Computed values

When a Pca2_1 Hf0.5Zr0.5O2 (001) slab in vacuum (6 cation layers) (polar c axis, alternating Hf and Zr planes, relaxed in-plane lattice parameters, as-cut areas used, clean surfaces labeled by the as-cut polarization) is calculated with r2SCAN+rVV10 (remark: not checked against measurements; the film left that phase as it relaxed, and what it became depends on the search), the interlayer spacing between cation layers 1 and 2 (numbered from the positively polarized surface) is 2.428 Å, the interlayer spacing between cation layers 2 and 3 (numbered from the positively polarized surface) is 2.855 Å, the interlayer spacing between cation layers 3 and 4 (numbered from the positively polarized surface) is 2.413 Å, the interlayer spacing between cation layers 4 and 5 (numbered from the positively polarized surface) is 2.855 Å and the interlayer spacing between cation layers 5 and 6 (numbered from the positively polarized surface) is 2.427 Å.
We ran r2SCAN+rVV10 on an unsupported 6-cation-layer slab model of the rutile (P42/mnm) TiO2 (101) surface (2×1 in-plane cell, uptake of 2 HCl per face per 50 Å²) (remark: not checked against measurements) and found that its cation-plane spacing d(1–2), numbered from the outermost plane, mean of top and bottom is 2.442 Å, its cation-plane spacing d(2–3), numbered from the outermost plane, mean of top and bottom is 2.526 Å and its cation-plane spacing d(3–4), numbered from the outermost plane, mean of top and bottom is 2.445 Å.
We ran r2SCAN+rVV10 on free-standing wz-GaN(11-20) (bulk space group P6_3mc, thickness of 11 cation layers) (nothing adsorbed on either face) (remark: not checked against measurements) and found that its cation-plane spacing d(1–2), numbered from the outermost plane, mean of top and bottom is 1.336 Å, its cation-plane spacing d(2–3), numbered from the outermost plane, mean of top and bottom is 1.657 Å, its cation-plane spacing d(3–4), numbered from the outermost plane, mean of top and bottom is 1.572 Å, its cation-plane spacing d(4–5), numbered from the outermost plane, mean of top and bottom is 1.597 Å and its cation-plane spacing d(5–6), numbered from the outermost plane, mean of top and bottom is 1.590 Å.
When free-standing wz-AlN(0001) (bulk space group P6_3mc, thickness of 4 cation layers) (OH⁻/H⁺ adsorbed on the positive/negative polar surface, 3 of each per 2×2 supercell of area 33 Å²) is calculated with r2SCAN+rVV10 (remark: not checked against measurements), the interlayer spacing between cation layers 1 and 2 (numbered from the positively polarized surface) is 2.780 Å, the interlayer spacing between cation layers 2 and 3 (numbered from the positively polarized surface) is 2.486 Å and the interlayer spacing between cation layers 3 and 4 (numbered from the positively polarized surface) is 2.498 Å.
When an unsupported 6-cation-layer ZrO2 (001) slab cleaved from the monoclinic P21/c phase (pristine surfaces, ε_biaxial = +3%) is calculated with r2SCAN+rVV10 (remark: not checked against measurements), the cation-plane spacing d(1–2), numbered from the outermost plane, mean of top and bottom is 2.668 Å, the cation-plane spacing d(2–3), numbered from the outermost plane, mean of top and bottom is 2.600 Å and the cation-plane spacing d(3–4), numbered from the outermost plane, mean of top and bottom is 2.601 Å.
We ran r2SCAN+rVV10 on a free-standing (100) film of 8 cation layers cut from tetragonal (P42/nmc) HfO2 (indexed on a 3.6 × 3.6 × 5.2 Å cell, with 3 HF taken up on each face per 37 Å² cell) (remark: not checked against measurements; it may have no barrier to the lower form; only metastable) and found that its cation-plane spacing d(1–2), numbered from the outermost plane, mean of top and bottom is 1.675 Å, its cation-plane spacing d(2–3), numbered from the outermost plane, mean of top and bottom is 1.845 Å, its cation-plane spacing d(3–4), numbered from the outermost plane, mean of top and bottom is 1.770 Å and its cation-plane spacing d(4–5), numbered from the outermost plane, mean of top and bottom is 1.791 Å.
We ran r2SCAN+rVV10 on free-standing wz-ZnO(10-10) (bulk space group P6_3mc, thickness of 6 cation layers) (2×1 in-plane cell, uptake of 1 NH3 per face per 34 Å²) (remark: not checked against measurements; sensitive to the arrangement of H) and found that its interlayer spacing between cation layers 1 and 2 (numbered from the surface with the higher vacuum level) is 2.737 Å, its interlayer spacing between cation layers 2 and 3 (numbered from the surface with the higher vacuum level) is 2.790 Å, its interlayer spacing between cation layers 3 and 4 (numbered from the surface with the higher vacuum level) is 2.795 Å, its interlayer spacing between cation layers 4 and 5 (numbered from the surface with the higher vacuum level) is 2.790 Å and its interlayer spacing between cation layers 5 and 6 (numbered from the surface with the higher vacuum level) is 2.737 Å.
We ran r2SCAN+rVV10 on an unsupported 2-cation-layer slab model of the rutile (P42/mnm) SnO2 (100) surface (nothing adsorbed on either face) (remark: not checked against measurements) and found that its cation-plane spacing d(1–2), numbered from the outermost plane, mean of top and bottom is 2.408 Å.
We ran r2SCAN+rVV10 on an unsupported 13-cation-layer slab model of the rutile (P42/mnm) GeO2 (001) surface (nothing adsorbed on either face) (remark: not checked against measurements) and found that its cation-plane spacing d(1–2), numbered from the outermost plane, mean of top and bottom is 1.059 Å, its cation-plane spacing d(2–3), numbered from the outermost plane, mean of top and bottom is 1.684 Å, its cation-plane spacing d(3–4), numbered from the outermost plane, mean of top and bottom is 1.322 Å, its cation-plane spacing d(4–5), numbered from the outermost plane, mean of top and bottom is 1.504 Å, its cation-plane spacing d(5–6), numbered from the outermost plane, mean of top and bottom is 1.408 Å and its cation-plane spacing d(6–7), numbered from the outermost plane, mean of top and bottom is 1.449 Å.
We ran r2SCAN+rVV10 on a β-Ga2O3(100) slab in vacuum (6 cation layers, bulk space group C2/m) (hkl for a 12.2 × 3.0 × 5.8 Å cell, 2×1 in-plane cell, +1 NH3 per face per 35 Å²) (remark: not checked against measurements) and found that its cation-plane spacing d(1–2), numbered from the outermost plane, mean of top and bottom is 2.971 Å, its cation-plane spacing d(2–3), numbered from the outermost plane, mean of top and bottom is 2.950 Å and its cation-plane spacing d(3–4), numbered from the outermost plane, mean of top and bottom is 2.969 Å.
When the 8-cation-layer free-standing (100) slab of NaCl-type MgO (Fm-3m) (nothing adsorbed on either face) is calculated with r2SCAN+rVV10 (remark: not checked against measurements), the cation-plane spacing d(1–2), numbered from the outermost plane, mean of top and bottom is 2.070 Å, the cation-plane spacing d(2–3), numbered from the outermost plane, mean of top and bottom is 2.096 Å, the cation-plane spacing d(3–4), numbered from the outermost plane, mean of top and bottom is 2.090 Å and the cation-plane spacing d(4–5), numbered from the outermost plane, mean of top and bottom is 2.091 Å.
When a free-standing (01-12) film of 8 cation layers cut from α (corundum, R-3c) Al2O3 (indexed on a 4.8 × 4.8 × 13.0 Å cell, with 1 × (O replaced by NH) on each face per 24 Å² cell) is calculated with r2SCAN+rVV10 (remark: not checked against measurements), the cation-plane spacing d(1–2), numbered from the outermost plane, mean of top and bottom is 1.286 Å, the cation-plane spacing d(2–3), numbered from the outermost plane, mean of top and bottom is 2.109 Å, the cation-plane spacing d(3–4), numbered from the outermost plane, mean of top and bottom is 1.402 Å and the cation-plane spacing d(4–5), numbered from the outermost plane, mean of top and bottom is 2.060 Å.